DFT results

methylated amorphous SiO2 with 2.8 Si-CH3/nm² and 1.4 OH/nm² (model of SiOCH), reaction O-H* + AlCl3 → O-AlCl2* + HCl, 1.45 nm² cell / r2SCAN+rVV10 (remark: one patch of a glass that a learned potential made; the slab may have a lower form) / Bader charge of the reacting O atom at the transition state: -1.64 e / Bader charge of the reacting H atom at the transition state: 0.45 e / Bader charge of the reacting Al atom at the transition state: 2.50 e / Bader charge of the reacting Cl atom at the transition state: -0.49 e